ordered GaSe<sub>0.75</sub>S<sub>0.25</sub> in P3m1, No. 156 (+5.4% shear strain between [11-20] and [0001]) was studied in SevenNet-l3i5+D3(BJ) (machine-learned potential), where its total energy per atom referenced to zero strain equals 1.174 meV/atom and its shear stress equals 0.276 GPa.
Within LDA, CaSn<sub>3</sub>Se<sub>2</sub>S<sub>2</sub> in P4/mmm, No. 123 (-2% biaxial strain in the (001) plane) is found to have a mean atomic volume of 23.4 Å^3/atom.
Within BLYP, γ-copper monobromide in F-43m, No. 216 (+1.6% uniaxial strain along [110]) is found to have a frequency of the lowest Γ-point optical mode (negative values denote imaginary frequencies) of 102.4 cm-1.
ordered Sn<sub>0.375</sub>Ge<sub>0.625</sub> in Pm, No. 6 was studied in MACE-MPA-0+D3(BJ) (machine-learned potential), where its mean atomic volume equals 26.7 Å^3/atom.